Calculated properties

Sn2Ti6B (#225); r²SCAN; magnetization M: 0.00 Bohr magnetons per atom